gas-phase reaction SiHCl2CH3 + HCl → SiHCl3 + CH4 / transition-state theory with Eckart tunneling on r²SCAN-D4//ωB97X-D3(BJ) (remark: the same calculation in ωB97M-V missed its lab check on rates) / log10(k_∞/cm³ molecule⁻¹ s⁻¹) at 100 °C: -36.9 / log10(k_∞/cm³ molecule⁻¹ s⁻¹) at 200 °C: -31.9 / log10(k_∞/cm³ molecule⁻¹ s⁻¹) at 300 °C: -28.7 / log10(k_∞/cm³ molecule⁻¹ s⁻¹) at 400 °C: -26.3
gas-phase protolysis of the rhodium hexafluoroacetylacetonate Rh(hfac)(CO)2 by HCOOH to Rh(HCOO)(CO)2 + enol Hhfac, Hhfac: hexafluoroacetylacetone (enol), hfac: hexafluoroacetylacetonate / transition-state theory with Eckart tunneling on r²SCAN-D4//ωB97X-D3(BJ) (remark: the same calculation in ωB97M-V missed its lab check on rates; part of the path wasn't followed, so the barrier may be higher) / log10(k_∞/cm³ molecule⁻¹ s⁻¹) at 100 °C: -16.1 / log10(k_∞/cm³ molecule⁻¹ s⁻¹) at 200 °C: -15.4 / log10(k_∞/cm³ molecule⁻¹ s⁻¹) at 300 °C: -15.1 / log10(k_∞/cm³ molecule⁻¹ s⁻¹) at 400 °C: -14.9
the gas-phase protolysis SnCl2 + HBr → SnBrCl + HCl / transition-state theory with Eckart tunneling on r²SCAN-D4//ωB97X-D3(BJ) (remark: the same calculation in ωB97M-V missed its lab check on rates; overstated, as the saddle lies below the reactants) / log10(k_∞/cm³ molecule⁻¹ s⁻¹) at 100 °C: -9.6 / log10(k_∞/cm³ molecule⁻¹ s⁻¹) at 200 °C: -9.9 / log10(k_∞/cm³ molecule⁻¹ s⁻¹) at 300 °C: -10.3 / log10(k_∞/cm³ molecule⁻¹ s⁻¹) at 400 °C: -10.6
the gas-phase abstraction Rh(EtCp)(chd) + OH → Rh(cyclo[CH2CHCHCHCHCH])(EtCp) + H2O, chd: 1,3-cyclohexadiene / transition-state theory with Eckart tunneling on PBE0-D3(BJ)//ωB97X-D3(BJ) (remark: not checked against measurements; in ωB97M-V at 300 °C it's limited by collisions, so only an upper bound; part of the path wasn't followed, so the barrier may be higher; overstated, as the saddle lies below the reactants) / log10(k_∞/cm³ molecule⁻¹ s⁻¹) at 100 °C: -9.3 / log10(k_∞/cm³ molecule⁻¹ s⁻¹) at 200 °C: -9.2 / log10(k_∞/cm³ molecule⁻¹ s⁻¹) at 300 °C: -9.2 / log10(k_∞/cm³ molecule⁻¹ s⁻¹) at 400 °C: -9.1
gas-phase reaction Hf(CH3O)4 + PH3 → Hf(CH3O)3(PH2) + CH3OH / transition-state theory with Eckart tunneling on PBE0-D3(BJ)//ωB97X-D3(BJ) (remark: the same calculation in ωB97M-V missed its lab check on rates) / log10(k_∞/cm³ molecule⁻¹ s⁻¹) at 100 °C: -26.1 / log10(k_∞/cm³ molecule⁻¹ s⁻¹) at 200 °C: -23.2 / log10(k_∞/cm³ molecule⁻¹ s⁻¹) at 300 °C: -21.3 / log10(k_∞/cm³ molecule⁻¹ s⁻¹) at 400 °C: -19.9
gas-phase reaction BBrI2 + HI → BI3 + HBr / transition-state theory with Eckart tunneling on PW6B95-D3(BJ)//ωB97X-D3(BJ) (remark: the same calculation in ωB97M-V missed its lab check on rates) / log10(k_∞/cm³ molecule⁻¹ s⁻¹) at 100 °C: -25.4 / log10(k_∞/cm³ molecule⁻¹ s⁻¹) at 200 °C: -23.0 / log10(k_∞/cm³ molecule⁻¹ s⁻¹) at 300 °C: -21.3 / log10(k_∞/cm³ molecule⁻¹ s⁻¹) at 400 °C: -20.1
Rh(Me-amd)(CO)2 + NH2 → Rh(CH3NC(CH2)NCH3)(CO)2 + NH3 in the gas phase, Me-amd: N,N'-dimethylacetamidinate / transition-state theory with Eckart tunneling on PW6B95-D3(BJ)//ωB97X-D3(BJ) (remark: not checked against measurements) / log10(k_∞/cm³ molecule⁻¹ s⁻¹) at 100 °C: -16.0 / log10(k_∞/cm³ molecule⁻¹ s⁻¹) at 200 °C: -15.5 / log10(k_∞/cm³ molecule⁻¹ s⁻¹) at 300 °C: -15.2 / log10(k_∞/cm³ molecule⁻¹ s⁻¹) at 400 °C: -14.9
gas-phase ligand exchange between AlH2(C2H5) and SiH4 to form AlH3 and SiH3CH2CH3 / transition-state theory with Eckart tunneling on PW6B95-D3(BJ)//ωB97X-D3(BJ) (remark: not checked against measurements) / log10(k_∞/cm³ molecule⁻¹ s⁻¹) at 100 °C: -25.3 / log10(k_∞/cm³ molecule⁻¹ s⁻¹) at 200 °C: -22.8 / log10(k_∞/cm³ molecule⁻¹ s⁻¹) at 300 °C: -21.2 / log10(k_∞/cm³ molecule⁻¹ s⁻¹) at 400 °C: -20.0
gas-phase ligand exchange Mo(CH2CHCH2)Cp(CO)2 + AlI3 → MoCpI(CO)2 + Al(CH2CHCH2)I2 / transition-state theory with Eckart tunneling on PBE0-D3(BJ)//ωB97X-D3(BJ) (remark: not checked against measurements) / log10(k_∞/cm³ molecule⁻¹ s⁻¹) at 100 °C: -25.1 / log10(k_∞/cm³ molecule⁻¹ s⁻¹) at 200 °C: -21.4 / log10(k_∞/cm³ molecule⁻¹ s⁻¹) at 300 °C: -19.6 / log10(k_∞/cm³ molecule⁻¹ s⁻¹) at 400 °C: -18.9
the gas-phase protolysis Ir(CH2CHCHCH2)Cp + CH3OH → Ir(CH2CHCHCH2)(CH3O) + CpH / transition-state theory with Eckart tunneling on r²SCAN-D4//ωB97X-D3(BJ) (remark: the same calculation in ωB97M-V missed its lab check on rates) / log10(k_∞/cm³ molecule⁻¹ s⁻¹) at 100 °C: -29.8 / log10(k_∞/cm³ molecule⁻¹ s⁻¹) at 200 °C: -26.3 / log10(k_∞/cm³ molecule⁻¹ s⁻¹) at 300 °C: -24.1 / log10(k_∞/cm³ molecule⁻¹ s⁻¹) at 400 °C: -22.6
the gas-phase silylation Zr(N(CH3)2)4 + Si2H6 → Zr(N(CH3)2)3(SiH3) + SiH3N(CH3)2 / transition-state theory with Eckart tunneling on ωB97M-V//ωB97X-D3(BJ) (remark: not checked against measurements) / log10(k_∞/cm³ molecule⁻¹ s⁻¹) at 100 °C: -23.3 / log10(k_∞/cm³ molecule⁻¹ s⁻¹) at 200 °C: -21.9 / log10(k_∞/cm³ molecule⁻¹ s⁻¹) at 300 °C: -20.8 / log10(k_∞/cm³ molecule⁻¹ s⁻¹) at 400 °C: -20.0
gas-phase reaction Al(CH3)3 + SiCl(OSiH3)3 → Al(CH3)2Cl + Si(CH3)(OSiH3)3, second reactant: a molecular model of a chloride; surface modeled: silica / transition-state theory with Eckart tunneling on r²SCAN-D4//ωB97X-D3(BJ) (remark: not checked against measurements) / log10(k_∞/cm³ molecule⁻¹ s⁻¹) at 100 °C: -26.7 / log10(k_∞/cm³ molecule⁻¹ s⁻¹) at 200 °C: -24.4 / log10(k_∞/cm³ molecule⁻¹ s⁻¹) at 300 °C: -22.9 / log10(k_∞/cm³ molecule⁻¹ s⁻¹) at 400 °C: -21.8
gas-phase protolytic ligand exchange between HfF4 and CH3C(O)OH forming Hf(CH3C(O)O)F3 and HF / transition-state theory with Eckart tunneling on PBE0-D3(BJ)//ωB97X-D3(BJ) (remark: the same calculation in ωB97M-V missed its lab check on rates; overstated, as the saddle lies below the reactants) / log10(k_∞/cm³ molecule⁻¹ s⁻¹) at 100 °C: -11.3 / log10(k_∞/cm³ molecule⁻¹ s⁻¹) at 200 °C: -12.0 / log10(k_∞/cm³ molecule⁻¹ s⁻¹) at 300 °C: -12.4 / log10(k_∞/cm³ molecule⁻¹ s⁻¹) at 400 °C: -12.6
gas-phase ligand exchange between Ga(CH3)3 and GeH4 to form GaH(CH3)2 and GeH3CH3 / transition-state theory with Eckart tunneling on PW6B95-D3(BJ)//ωB97X-D3(BJ) (remark: not checked against measurements) / log10(k_∞/cm³ molecule⁻¹ s⁻¹) at 100 °C: -32.5 / log10(k_∞/cm³ molecule⁻¹ s⁻¹) at 200 °C: -28.5 / log10(k_∞/cm³ molecule⁻¹ s⁻¹) at 300 °C: -25.8 / log10(k_∞/cm³ molecule⁻¹ s⁻¹) at 400 °C: -24.0
the gas-phase addition Mo((CH3)3CN)2(N(CH3)2)2 + SiH4 → Mo((CH3)3CNH)((CH3)3CN)(N(CH3)2)2(SiH3) / transition-state theory with Eckart tunneling on PBE0-D3(BJ)//ωB97X-D3(BJ) (remark: not checked against measurements; may be far slower at low pressure) / log10(k_∞/cm³ molecule⁻¹ s⁻¹) at 100 °C: -35.7 / log10(k_∞/cm³ molecule⁻¹ s⁻¹) at 200 °C: -31.0 / log10(k_∞/cm³ molecule⁻¹ s⁻¹) at 300 °C: -27.9 / log10(k_∞/cm³ molecule⁻¹ s⁻¹) at 400 °C: -25.7
gas-phase protolysis Ni(Me-amd)2 + N2H4 → Ni(Me-amd)(NH2NH) + HMe-amd, HMe-amd: N,N'-dimethylacetamidine, Me-amd: N,N'-dimethylacetamidinate / transition-state theory with Eckart tunneling on PBE0-D3(BJ)//ωB97X-D3(BJ) (remark: the same calculation in ωB97M-V missed its lab check on rates; overstated, as the saddle lies below the reactants) / log10(k_∞/cm³ molecule⁻¹ s⁻¹) at 100 °C: -13.3 / log10(k_∞/cm³ molecule⁻¹ s⁻¹) at 200 °C: -12.1 / log10(k_∞/cm³ molecule⁻¹ s⁻¹) at 300 °C: -11.8 / log10(k_∞/cm³ molecule⁻¹ s⁻¹) at 400 °C: -12.1
formation of Mo(NH2)2I4 from MoI4 and N2H4 by gas-phase oxidative addition / transition-state theory with Eckart tunneling on r²SCAN-D4//ωB97X-D3(BJ) (remark: the same calculation in ωB97M-V missed its lab check on rates; a lower saddle may exist; needs a change of spin, so may be far slower; may be far slower at low pressure; a path in another spin may be far faster) / log10 of the HPL rate coefficient (cm³ molecule⁻¹ s⁻¹) on the triplet PES at 100 °C: -18.7 / log10 of the HPL rate coefficient (cm³ molecule⁻¹ s⁻¹) on the triplet PES at 200 °C: -17.7 / log10 of the HPL rate coefficient (cm³ molecule⁻¹ s⁻¹) on the triplet PES at 300 °C: -17.1 / log10 of the HPL rate coefficient (cm³ molecule⁻¹ s⁻¹) on the triplet PES at 400 °C: -16.5
gas-phase protolysis Pt(CH3O)(MeCp)(CH3)2 + CH3OH → Pt(CH3O)2(MeCp)(CH3) + CH4 / transition-state theory with Eckart tunneling on PW6B95-D3(BJ)//ωB97X-D3(BJ) (remark: the same calculation in ωB97M-V missed its lab check on rates; part of the path wasn't followed, so the barrier may be higher) / log10(k_∞/cm³ molecule⁻¹ s⁻¹) at 100 °C: -37.7 / log10(k_∞/cm³ molecule⁻¹ s⁻¹) at 200 °C: -32.8 / log10(k_∞/cm³ molecule⁻¹ s⁻¹) at 300 °C: -29.6 / log10(k_∞/cm³ molecule⁻¹ s⁻¹) at 400 °C: -27.3
the gas-phase oxygen transfer NbCp(CO)3 + N2O → NbOCp(CO)3 + N2 / transition-state theory with Eckart tunneling on ωB97M-V//ωB97X-D3(BJ) (remark: this method missed its lab check on rates; overstated, as the saddle lies below the reactants; a far lower saddle may exist) / log10(k_∞/cm³ molecule⁻¹ s⁻¹) at 100 °C: -9.4 / log10(k_∞/cm³ molecule⁻¹ s⁻¹) at 200 °C: -9.5 / log10(k_∞/cm³ molecule⁻¹ s⁻¹) at 300 °C: -9.7 / log10(k_∞/cm³ molecule⁻¹ s⁻¹) at 400 °C: -10.0
gas-phase insertion reaction of GeH2 with Sn(CH3)4 giving Sn(GeH2CH3)(CH3)3 / transition-state theory with Eckart tunneling on r²SCAN-D4//ωB97X-D3(BJ) (remark: the same calculation in ωB97M-V missed its lab check on rates; may be far slower at low pressure) / log10(k_∞/cm³ molecule⁻¹ s⁻¹) at 100 °C: -12.1 / log10(k_∞/cm³ molecule⁻¹ s⁻¹) at 200 °C: -12.4 / log10(k_∞/cm³ molecule⁻¹ s⁻¹) at 300 °C: -12.6 / log10(k_∞/cm³ molecule⁻¹ s⁻¹) at 400 °C: -12.7
gas-phase ligand exchange between In(CH3)3 and SiF4 to form In(CH3)2F and SiF3CH3 / transition-state theory with Eckart tunneling on ωB97M-V//ωB97X-D3(BJ) (remark: not checked against measurements) / log10(k_∞/cm³ molecule⁻¹ s⁻¹) at 100 °C: -23.3 / log10(k_∞/cm³ molecule⁻¹ s⁻¹) at 200 °C: -21.5 / log10(k_∞/cm³ molecule⁻¹ s⁻¹) at 300 °C: -20.3 / log10(k_∞/cm³ molecule⁻¹ s⁻¹) at 400 °C: -19.4
addition reaction Ta((CH3)3CN)(N(CH3)2)3(g) + SiH4(g) → Ta((CH3)3CNH)(N(CH3)2)3(SiH3)(g) / transition-state theory with Eckart tunneling on PBE0-D3(BJ)//ωB97X-D3(BJ) (remark: not checked against measurements; may be far slower at low pressure) / log10(k_∞/cm³ molecule⁻¹ s⁻¹) at 100 °C: -26.4 / log10(k_∞/cm³ molecule⁻¹ s⁻¹) at 200 °C: -23.7 / log10(k_∞/cm³ molecule⁻¹ s⁻¹) at 300 °C: -21.9 / log10(k_∞/cm³ molecule⁻¹ s⁻¹) at 400 °C: -20.5
gas-phase protolytic ligand exchange between NbBr5 and CH3CH(CH3)OH forming Nb(CH3CH(CH3)O)Br4 and HBr / transition-state theory with Eckart tunneling on ωB97M-V//ωB97X-D3(BJ) (remark: this method missed its lab check on rates; overstated, as the saddle lies below the reactants) / log10(k_∞/cm³ molecule⁻¹ s⁻¹) at 100 °C: -14.4 / log10(k_∞/cm³ molecule⁻¹ s⁻¹) at 200 °C: -14.7 / log10(k_∞/cm³ molecule⁻¹ s⁻¹) at 300 °C: -14.8 / log10(k_∞/cm³ molecule⁻¹ s⁻¹) at 400 °C: -14.9
gas-phase abstraction Ru(CH2CHCH2)2(cod) + H → Ru(cyclo[CH2CH2CHCHCH2CHCHCH])(CH2CHCH2)2 + H2, cod: 1,5-cyclooctadiene / transition-state theory with Eckart tunneling on ωB97M-V//ωB97X-D3(BJ) (remark: not checked against measurements) / log10(k_∞/cm³ molecule⁻¹ s⁻¹) at 100 °C: -12.8 / log10(k_∞/cm³ molecule⁻¹ s⁻¹) at 200 °C: -12.3 / log10(k_∞/cm³ molecule⁻¹ s⁻¹) at 300 °C: -12.0 / log10(k_∞/cm³ molecule⁻¹ s⁻¹) at 400 °C: -11.7
the gas-phase protolysis SiH3N(CH3)2 + (CH3)3CNH2 → SiH3NHC(CH3)3 + HN(CH3)2 / transition-state theory with Eckart tunneling on PW6B95-D3(BJ)//ωB97X-D3(BJ) (remark: the same calculation in ωB97M-V missed its lab check on rates) / log10(k_∞/cm³ molecule⁻¹ s⁻¹) at 100 °C: -30.4 / log10(k_∞/cm³ molecule⁻¹ s⁻¹) at 200 °C: -27.5 / log10(k_∞/cm³ molecule⁻¹ s⁻¹) at 300 °C: -25.5 / log10(k_∞/cm³ molecule⁻¹ s⁻¹) at 400 °C: -24.0
gas-phase silylation Sc(Me-amd)Cp2 + SiH4 → Sc(Me-amd)(SiH3)Cp + CpH, Me-amd: N,N'-dimethylacetamidinate / transition-state theory with Eckart tunneling on r²SCAN-D4//ωB97X-D3(BJ) (remark: not checked against measurements) / log10(k_∞/cm³ molecule⁻¹ s⁻¹) at 100 °C: -36.7 / log10(k_∞/cm³ molecule⁻¹ s⁻¹) at 200 °C: -31.9 / log10(k_∞/cm³ molecule⁻¹ s⁻¹) at 300 °C: -28.7 / log10(k_∞/cm³ molecule⁻¹ s⁻¹) at 400 °C: -26.4
gas-phase protolysis NiCp2 + CH3C(O)OH → Ni(CH3C(O)O)Cp + CpH / transition-state theory with Eckart tunneling on ωB97M-V//ωB97X-D3(BJ) (remark: this method missed its lab check on rates) / log10(k_∞/cm³ molecule⁻¹ s⁻¹) at 100 °C: -23.3 / log10(k_∞/cm³ molecule⁻¹ s⁻¹) at 200 °C: -21.4 / log10(k_∞/cm³ molecule⁻¹ s⁻¹) at 300 °C: -20.1 / log10(k_∞/cm³ molecule⁻¹ s⁻¹) at 400 °C: -19.1
bimolecular gas-phase abstraction step Br + Ta(CH3)3Cl2 → Ta(CH2)(CH3)2Cl2 + HBr / transition-state theory with Eckart tunneling on PBE0-D3(BJ)//ωB97X-D3(BJ) (remark: not checked against measurements) / log10(k_∞/cm³ molecule⁻¹ s⁻¹) at 100 °C: -15.0 / log10(k_∞/cm³ molecule⁻¹ s⁻¹) at 200 °C: -14.2 / log10(k_∞/cm³ molecule⁻¹ s⁻¹) at 300 °C: -13.6 / log10(k_∞/cm³ molecule⁻¹ s⁻¹) at 400 °C: -13.1
gas-phase protolysis Ti(N(CH3)2)2Cl2 + CH3OH → Ti(N(CH3)2)2(CH3O)Cl + HCl / transition-state theory with Eckart tunneling on r²SCAN-D4//ωB97X-D3(BJ) (remark: the same calculation in ωB97M-V missed its lab check on rates) / log10(k_∞/cm³ molecule⁻¹ s⁻¹) at 100 °C: -15.5 / log10(k_∞/cm³ molecule⁻¹ s⁻¹) at 200 °C: -15.4 / log10(k_∞/cm³ molecule⁻¹ s⁻¹) at 300 °C: -15.3 / log10(k_∞/cm³ molecule⁻¹ s⁻¹) at 400 °C: -15.2
the gas-phase ligand exchange Ta(CH3)3Cl2 + SiH3N(CH3)2 → Ta(N(CH3)2)(CH3)3Cl + SiH3Cl / transition-state theory with Eckart tunneling on PBE0-D3(BJ)//ωB97X-D3(BJ) (remark: not checked against measurements) / log10(k_∞/cm³ molecule⁻¹ s⁻¹) at 100 °C: -27.3 / log10(k_∞/cm³ molecule⁻¹ s⁻¹) at 200 °C: -25.0 / log10(k_∞/cm³ molecule⁻¹ s⁻¹) at 300 °C: -23.4 / log10(k_∞/cm³ molecule⁻¹ s⁻¹) at 400 °C: -22.3
gas-phase reaction SiH2Cl2 + PH3 → PH2SiH2Cl + HCl / transition-state theory with Eckart tunneling on ωB97M-V//ωB97X-D3(BJ) (remark: this method missed its lab check on rates) / log10(k_∞/cm³ molecule⁻¹ s⁻¹) at 100 °C: -35.1 / log10(k_∞/cm³ molecule⁻¹ s⁻¹) at 200 °C: -30.4 / log10(k_∞/cm³ molecule⁻¹ s⁻¹) at 300 °C: -27.3 / log10(k_∞/cm³ molecule⁻¹ s⁻¹) at 400 °C: -25.1
gas-phase silyl group transfer between Ta(CH3O)5 and SiH4 producing Ta(CH3O)4(SiH3) and CH3OH / transition-state theory with Eckart tunneling on PBE0-D3(BJ)//ωB97X-D3(BJ) (remark: not checked against measurements) / log10(k_∞/cm³ molecule⁻¹ s⁻¹) at 100 °C: -29.9 / log10(k_∞/cm³ molecule⁻¹ s⁻¹) at 200 °C: -26.5 / log10(k_∞/cm³ molecule⁻¹ s⁻¹) at 300 °C: -24.1 / log10(k_∞/cm³ molecule⁻¹ s⁻¹) at 400 °C: -22.5